Calculated properties

ScZrSnN in P-6m2, hexagonal (cell parameters taken from ScTiSnN) was studied in rSCAN, where its computed band gap equals 0.00 eV.